r2SCAN gives SnGe7 in P-43m, cubic a shear modulus G of 48.0 GPa, an elastic modulus of 116 GPa, a lateral contraction ratio ν of 0.20, a ρ_calc of 5.35 g/cm^3, a K of 65.1 GPa and an elastic anisotropy (universal index) of 0.31.
r2SCAN predicts that LaOSe in Cmce, orthorhombic has a shear modulus G of 41.5 GPa, an elastic modulus of 107 GPa, a lateral contraction ratio ν of 0.30, a ρ_calc of 6.16 g/cm^3, a K of 86.8 GPa and an elastic anisotropy (universal index) of 0.50.
r2SCAN gives VMoNi4 in C2/m, monoclinic a shear modulus G of 101 GPa, an elastic modulus of 267 GPa, a lateral contraction ratio ν of 0.32, a ρ_calc of 9.14 g/cm^3, a K of 245 GPa and an elastic anisotropy (universal index) of 1.4.
r2SCAN predicts that Rh2PdGa3 in P4/mmm has a shear modulus G of 51.0 GPa, an elastic modulus of 140 GPa, a lateral contraction ratio ν of 0.37, a ρ_calc of 10.4 g/cm^3, a K of 186 GPa and an elastic anisotropy (universal index) of 1.5.
r2SCAN gives NaMgP in P4/nmm a shear modulus G of 25.0 GPa, an elastic modulus of 62.2 GPa, a lateral contraction ratio ν of 0.24, a ρ_calc of 2.04 g/cm^3, a K of 40.6 GPa and an elastic anisotropy (universal index) of 0.60.
r2SCAN+rVV10 predicts that MgZrBi2 in P4/mmm, tetragonal has a shear modulus G of 29.6 GPa, an elastic modulus of 77.7 GPa, a lateral contraction ratio ν of 0.31, a ρ_calc of 8.93 g/cm^3, a K of 69.1 GPa and an elastic anisotropy (universal index) of 1.2.
r2SCAN gives HoNi2B2 in C2/c, monoclinic a shear modulus G of 74.4 GPa, an elastic modulus of 196 GPa, a lateral contraction ratio ν of 0.32, a ρ_calc of 8.52 g/cm^3, a K of 175 GPa and an elastic anisotropy (universal index) of 0.89.
r2SCAN predicts that YMg5In6 in Immm, orthorhombic has a shear modulus G of 22.2 GPa, an elastic modulus of 58.0 GPa, a lateral contraction ratio ν of 0.31, a ρ_calc of 5.35 g/cm^3, a K of 50.3 GPa and an elastic anisotropy (universal index) of 0.27.
r2SCAN predicts that CeRhAl in Pnma, orthorhombic has a shear modulus G of 32.3 GPa, an elastic modulus of 86.9 GPa, a lateral contraction ratio ν of 0.35, a ρ_calc of 7.56 g/cm^3, a K of 92.7 GPa and an elastic anisotropy (universal index) of 0.32.
r2SCAN+rVV10 gives Y2AlSb in Amm2 a shear modulus G of 46.9 GPa, an elastic modulus of 116 GPa, a lateral contraction ratio ν of 0.24, a ρ_calc of 5.31 g/cm^3, a K of 74.3 GPa and an elastic anisotropy (universal index) of 0.95.
r2SCAN gives KMgPO4 in P2_1/c, monoclinic a shear modulus G of 23.4 GPa, an elastic modulus of 60.9 GPa, a lateral contraction ratio ν of 0.30, a ρ_calc of 2.55 g/cm^3, a K of 49.7 GPa and an elastic anisotropy (universal index) of 0.30.
r2SCAN predicts that tau-Ni21Al2B6 has a shear modulus G of 98.5 GPa, an elastic modulus of 260 GPa, a lateral contraction ratio ν of 0.32, a ρ_calc of 8.08 g/cm^3, a K of 242 GPa and an elastic anisotropy (universal index) of 0.02.
r2SCAN+rVV10 predicts that BaZnBi2 in I4/mmm has a shear modulus G of 23.5 GPa, an elastic modulus of 58.6 GPa, a lateral contraction ratio ν of 0.25, a ρ_calc of 8.15 g/cm^3, a K of 37.2 GPa and an elastic anisotropy (universal index) of 0.61. In the lab, it shows a density of 7.98 g/cm³ (SrZnBi2 type, single crystal, X-ray density, X-ray diffraction).
r2SCAN gives PtGaS in P2_1, monoclinic a shear modulus G of 65.7 GPa, an elastic modulus of 168 GPa, a lateral contraction ratio ν of 0.28, a ρ_calc of 9.49 g/cm^3, a K of 126 GPa and an elastic anisotropy (universal index) of 0.32.
r2SCAN gives TiV7 in R-3m, rhombohedral a shear modulus G of 37.8 GPa, an elastic modulus of 103 GPa, a lateral contraction ratio ν of 0.36, a ρ_calc of 5.96 g/cm^3, a K of 123 GPa and an elastic anisotropy (universal index) of 0.42.
r2SCAN predicts that Rh6Zn5Sb in Immm, orthorhombic has a shear modulus G of 85.2 GPa, an elastic modulus of 223 GPa, a lateral contraction ratio ν of 0.31, a ρ_calc of 10.7 g/cm^3, a K of 194 GPa and an elastic anisotropy (universal index) of 0.35.
r2SCAN gives Ca2YZn4Si4 in Immm a shear modulus G of 57.0 GPa, an elastic modulus of 137 GPa, a lateral contraction ratio ν of 0.21, a ρ_calc of 4.31 g/cm^3, a K of 76.5 GPa and an elastic anisotropy (universal index) of 0.13.
r2SCAN+U gives BaZnMoF7 in P2_1/c, monoclinic a shear modulus G of 24.0 GPa, an elastic modulus of 63.3 GPa, a lateral contraction ratio ν of 0.32, a ρ_calc of 5.16 g/cm^3, a K of 58.6 GPa and an elastic anisotropy (universal index) of 0.55.
r2SCAN+rVV10 predicts that NiC8H12S4 in P-1, triclinic has a shear modulus G of 6.5 GPa, an elastic modulus of 16.4 GPa, a lateral contraction ratio ν of 0.27, a ρ_calc of 1.81 g/cm^3, a K of 11.4 GPa and an elastic anisotropy (universal index) of 4.0.
r2SCAN+rVV10 gives BaCaIr2Si2 in P4mm, tetragonal a shear modulus G of 36.8 GPa, an elastic modulus of 87.0 GPa, a lateral contraction ratio ν of 0.18, a ρ_calc of 7.28 g/cm^3, a K of 25.5 GPa and an elastic anisotropy (universal index) of 5.3.
r2SCAN gives Ca2Pt3Sn5 in Pnma, orthorhombic a shear modulus G of 41.0 GPa, an elastic modulus of 107 GPa, a lateral contraction ratio ν of 0.31, a ρ_calc of 9.49 g/cm^3, a K of 91.4 GPa and an elastic anisotropy (universal index) of 0.11.
r2SCAN predicts that Ba2Zn3AlGe4 in P-4m2, tetragonal has a shear modulus G of 41.0 GPa, an elastic modulus of 100 GPa, a lateral contraction ratio ν of 0.23, a ρ_calc of 6.00 g/cm^3, a K of 60.9 GPa and an elastic anisotropy (universal index) of 0.46.
r2SCAN gives Y10Ga3Sb3 in P-62m a shear modulus G of 46.1 GPa, an elastic modulus of 112 GPa, a lateral contraction ratio ν of 0.22, a ρ_calc of 5.61 g/cm^3, a K of 65.4 GPa and an elastic anisotropy (universal index) of 0.09.
r2SCAN+rVV10 predicts that MgHgSe2 in Cm, monoclinic has a shear modulus G of 14.6 GPa, an elastic modulus of 40.1 GPa, a lateral contraction ratio ν of 0.37, a ρ_calc of 5.79 g/cm^3, a K of 51.3 GPa and an elastic anisotropy (universal index) of 1.3.